Computed values

Calculations on the reaction [CH3O3S]* + HfCp(NMe2)3 → NMe2* + [CH3O3S]Hf(C5H5)(NMe2)2 (HfCp(NMe2)3 = (cyclopentadienyl)tris(dimethylamido)hafnium) at a full inhibitor layer of methanesulfonic acid (bound by MeSO3H + OH* → CH3SO3* + H2O; 3.4 per nm²) on amorphous SiO2 with 4.1 OH per nm² (1.45 nm² cell, gas at 10 Pa) with transition-state theory on r2SCAN+rVV10 (remark: not checked against measurements; an unconfirmed saddle; one patch of a glass that a learned potential made; the slab has a lower form; with estimated vibrations) yield a Arrhenius activation energy of the reaction from the adsorbed state (250 °C) of 1.35 eV, a log10 of the prefactor of the reaction from the adsorbed state in s⁻¹ (250 °C) of 10.2, a log10 of the rate constant of the reaction from the adsorbed state in s⁻¹ (250 °C) of -2.8, a log10 of the reverse rate constant in s⁻¹ (250 °C) of -6.1 and a log10 of the reaction probability per collision (250 °C) of -15.9. With transition-state theory on HSE06-D3(BJ)//r2SCAN+rVV10, we obtain for the reaction Mo(C6H6)2 → Mo(C6H6)* + C6H6 at a full inhibitor layer of acetic acid (bound by AcOH + NH2* → C2H3O2* + NH3; 4.3 per nm²) on a-Si3N4 with 4.3 NH2/nm² and 4.3 NH/nm² (1.16 nm² supercell, gas pressure 10 Pa) (remark: not checked against measurements; from a constrained structure, not a true saddle; its edge-sharing tetrahedra may be unusually reactive; one patch of a glass that a learned potential made; the slab has a lower form; the true top may be higher; with estimated vibrations) a Arrhenius activation energy of the reaction from the adsorbed state (250 °C) of 1.29 eV and a log10 of the rate constant of the reaction from the adsorbed state in s⁻¹ (250 °C) of -0.2.